Calculated properties

| crystal | space group | theory | result |
|---|---|---|---|
| niobium iron silicide (Nb2Fe3Si) | P63/mmc | r²SCAN | calculated E_gap 0.00 eV |
| calcium aluminum fluoride (Ca2Al5F19) | C2/m | r²SCAN | V/N 12.1 Å^3/atom |
| InSbO3 | Pnma | r²SCAN+rVV10 | calculated lowest direct bandgap 2.41 eV |
| Al2(CO3)2(O2) | Pbam | r²SCAN+rVV10 | net magnetization 0.00 μ_B/atom |